[MACE-MPA-0 (machine-learned potential)] In5P2As2Sb in Cm, neutral H in an interstitial position (H_i), 30-atom cell, from the pure elements: formation energy = 0.91 eV
[SOGGA11] SnNi6GeSe8 in Imm2: density of states within about 0.4 eV of the Fermi level = 0.867 states/eV per atom
[TM] ZrAuIn in P63mc (remark: doubtful: it includes the strain energy of another functional's geometry): formation energy = -0.46 eV per atom
[r²SCANh] Ba2GeTe2F2 in P-4m2: calculated widest gap near the Fermi level = 1.251 eV, calculated gap between filled and empty levels = 1.251 eV
[vdW-DF3-opt2] Pt2ZrS6 in C2/m, isolated sheet, 1 layer (remark: doubtful: it includes the strain energy of another functional's geometry): formation energy = -0.78 eV per atom
[hybrid DFT (HSE06)] AlTaN2 (11-20) in P3m1, 7.8 Å film: density of states within about 0.2 eV of the Fermi level = 0.246 states/eV per atom
[DFT-PBEsol] BiSr2I in R-3m: elastic constant C13 = 15.21 GPa, elastic constant C33 = 29.27 GPa, elastic constant C44 = 14.84 GPa, Poisson's ratio (Hill average) = 0.255, longitudinal speed of sound in a polycrystal = 2.751 km/s, transverse speed of sound in a polycrystal = 1.577 km/s
[DFT (r2SCAN)] NiCo4Fe in P3m1: magnetic moment = 1.75 μB per atom
[PBEsol+DMFT] Co3Ru2, slab model of the (001) surface, about 13 Å thick ({110} on the underlying cubic axes), with Ir for the outermost Ru: largest lasting moment of a d shell in the paramagnet = 0.697 μB, largest instantaneous moment of a d shell = 1.610 μB, mass enhancement of the quasiparticles = 1.831
[MS-PBEl] Ca6TiO8 in Fm-3m: calculated widest gap near the Fermi level = 4.052 eV, calculated gap between filled and empty levels = 4.052 eV
[DFT-PBEsol] SnCuScS3 (110) in Cmc2_1, 10.8 Å film: surface energy = 0.51 J/m²
[BLYP] MoRu5 in P-6m2, Ni substituting for Ru (site 4 of 6), 3.33% Ni: density of states within about 0.4 eV of the Fermi level = 0.950 states/eV per atom
[SOGGA11] Cd2UO5 in C2/c, N atom occupying an O lattice site (N_O) (site 2 of 3), 1 in 20: net spin moment of the cell = 1 μB, largest spin moment on one atom = 0.487 μB
[HISS+SOC] Li2SeI6 in R-3, isolated sheet, 3 layers: ionization energy = 6.98 eV
[mBJ] AlInB2P4 in Pmm2, Zn atom occupying an In lattice site (Zn_In), 1 in 4 (remark: doubtful: the k-points may have missed a band edge, or a crossing of bands): calculated widest gap near the Fermi level = 0.904 eV
[DFT (r2SCAN)] Al3RhTi4 in P1: calculated band gap = 0.00 eV